First-principles data

At the DFT-r2SCAN level, famatinite InGa₃As₄ shows an incompressibility of 68 GPa.
At the DFT-r2SCAN level, the (100) face of LaNi₂SbAs (P4/nmm, #129) (spin-paired calculation) shows a surface energy σ of 0.98 J m⁻².
At the DFT-PBEsol level, the (001) face of ZrVSi (P4/nmm, #129) shows an E_vac − EF of 3.00 eV.
At the DFT-r2SCAN level, Sr24FeIr7O48 (P-1) shows a theoretical density of 6.33 g/cc, an energy relative to competing phases of 5 meV atom⁻¹ and an atomization energy per atom of 5.24 eV/atom.
According to DFT-r2SCAN, the (100) face of InS (Pnnm, #58) (remark: perhaps lowered by a distortion) has a surface energy σ of 0.45 J m⁻².
At the DFT-r2SCAN level, luzonite Ga₃AlAs₄ (P-43m, #215) shows an E_form of -0.49 eV/atom.
According to r2SCAN+rVV10, BiSnO2Cl (Cmcm) has a computed VBM–CBM gap of 1.46 eV.
At the DFT-r2SCAN level, the (110) face of L21 Co₂VAl (slab: large) shows a r²SCAN adsorption energy of H of -0.94 eV, an OH adsorption energy (r2SCAN) of -1.38 eV and an E_ads(H) − E_ads(OH) (r²SCAN) of 0.44 eV.
At the r2SCAN+rVV10 level, DyCoB (P4/nmm) shows a cell volume per atom of 15.4 A^3/atom.
According to DFT-HSE06, GdAgTe₂ (P-42₁m, #113) has a computed minimum direct band gap of 1.50 eV.
According to r2SCAN+rVV10, Sc₃Ge₇ (Cmmm, #65) has an E_form of -0.49 eV/atom.
At the G0W0 with the Bethe-Salpeter equation (from r2SCAN) level, AcSBr (P2₁/c, #14) shows a lowest direct exciton energy (G0W0+BSE) of 4.46 eV and a computed binding energy of the exciton associated with the optical gap of 0.63 eV.
At the DFT-r2SCAN level, ZnCo₃Fe₈O₁₆ (P1, #1) shows an incompressibility of 191 GPa.
At the r2SCAN+rVV10 level, the (01-11) face of Pt₁₇GeO₃₆ (P-3m1, #164) (remark: may be polar) shows a surface energy σ of 1.70 J m⁻².
At the r2SCAN+rVV10 level, Sc5HfN4 (C2/m) shows a shear modulus G of 111 GPa and a Young's modulus of elasticity of 270 GPa.
According to r2SCAN+rVV10, Cu₁₆Mg₈Ge₇IrTe₃₂ (C2, #5) has a cell volume per atom of 27.9 A^3/atom.
According to r2SCAN+U, at the excited state's structure, orthorhombic LaLuO₃ has a Ce³⁺ 5d level depth below the CBM of 0.80 eV.
At the DFT-r2SCAN level, HfZn (Pm-3m, #221) shows an elongation of the Wulff polyhedron of 1, a flatness of the Wulff polyhedron of 1, a Wulff area ratio A_{hkl}/A_total for the dominant form of 40 %, a Wulff-averaged surface energy of 2.03 J m⁻², an energy of formation of a 5 nm nanocrystal of 0.039 eV/atom and a Wadell sphericity of the Wulff polyhedron of 0.98.
At the r2SCAN+U level, Cs₂NiO₂ (I4/mmm, #139) shows an E_form of -1.26 eV/atom.
At the G0W0@r2SCAN, before the exciton level, Ag₂CdSiSe₃S (Cm, #8) shows a computed G0W0 band gap without excitonic effects of 1.66 eV.
According to a search for hops corrected in HSE06 (with a learned potential, which alone relaxed some or all structures), calcite-type VBO₃ (R-3c, #167) has a hydrogen interstitial migration energy along the most favorable pathway (HSE06) of 0.883 eV.
According to DFT-r2SCAN, the (111) surface of TcCuAl2 (P4/mmm) has an E_vac − EF of 4.79 eV.
According to DFT-r2SCAN, Pr₇Pt₃ (P6₃mc, #186) has a theoretical density of 8.80 g/cc, an energy relative to competing phases of -11 meV atom⁻¹ and a density of states at the Fermi level of 1.02 per eV per atom.
At the DFT-r2SCAN level, the (110) face of Y₂Ni₅B₄ (C2/m, #12) (spin-paired calculation) shows an E_vac − EF of 3.89 eV.
According to DFT-r2SCAN, the (10-12) face of RuIr₂Si₂ (P-6m2, #187) (remark: perhaps lowered by a distortion) has a surface energy σ of 1.29 J m⁻².
According to DFT-r2SCAN, Zr₂Ru₅SiB₂ (P4/mbm, #127) has an incompressibility of 261 GPa.
According to DFT-r2SCAN, the (010) surface of Hf5Ge4 (Pnma) has a r²SCAN adsorption energy of F of -2.691 eV.
According to DFT-r2SCAN, the (-111) surface of TlAg7Ga8O16 (P1) (remark: may be polar) has a surface energy σ of 0.83 J m⁻².
At the DFT-r2SCAN level, the (100) face of InRh₂S₄ (Fd-3m, #227) shows a surface energy σ of 0.62 J m⁻².
According to r2SCAN, with faces that a learned potential relaxed and DFT didn't, Ba7Ti2Nb4O21 (R-3m) has a formation energy of a 5 nm nanoparticle from MLIP-relaxed slabs (no DFT relaxation) of -3.148 eV/atom.
According to DFT-HSE06, Mg₃ZnTe₄ (P-43m, #215) has a computed VBM–CBM gap of 2.82 eV.
According to DFT-r2SCAN, Co₈Al (I4/mmm, #139) has a magnetic moment per atom of 1.52 μB/atom.